Simulation summary

Crystal  Space group  Case  Functional  Result
BiSb3Se2Te4  Pm  -  HSE06+D3  mean nearest-neighbour (NN) distance of antimony for a coordination number of 6 2.988 Å; mean nearest-neighbour (NN) distance of bismuth for a coordination number of 6 3.033 Å
Mg3Zn8Sn intermetallic  P3m1  neutral Zn vacancy (site 3 of 4), 36-site supercell  DFT-r2SCAN  average outward breathing displacement of the defect's nearest neighbours -0.084 Å; largest displacement of a host atom 0.155 Å